MgHgZnSe3 [No. 156]; MACE-MPA-0 (machine-learned potential); ΔHf -0.71 eV per atom
SrCaPt2Ge6 [Amm2], on the lattice of BaSrPt2Ge6; DFT (PBEsol); average nearest-neighbor distance 2.655 Å; average nearest-neighbor distance at the 17-coordinate Ca site 3.419 Å
Ba10CaLa [I4/mmm], +2% biaxial strain in the (100) plane, other dimensions held; HSE06 hybrid DFT; DOS within ~0.4 eV of EF 1.318 states/eV per atom; strain energy Es 3.374 meV atom⁻¹; mean biaxial stress (tension positive) 0.410 GPa
AuSnSb2 [Cmmm], at 2 GPa; r2SCAN meta-GGA; mean Fermi velocity ⟨vF⟩ 9.878 10⁵ m/s
PbCdSn2Se4 [No. 10], +1.6% biaxial strain in the (001) plane; DFT-LDA; V/N 25.5 A^3/atom
Al8P4As3Sb [No. 156]; r2SCAN meta-GGA (remark: without LO-TO splitting); top zone-centre optical mode 466 1/cm
LuSbO4 [P2/c]; DFT (PBEsol); Voigt–Reuss–Hill shear modulus 58.05 GPa; Young's modulus (Voigt–Reuss–Hill average) 146.6 GPa; Hill-averaged Poisson ratio 0.263; polycrystalline longitudinal elastic wave velocity vl 4.717 km/s; polycrystalline shear wave velocity 2.677 km/s
InAl3AsSb3 [No. 160], on the lattice of InAl3PSb3; HSE06 hybrid DFT; calculated direct gap Eg,dir 1.433 eV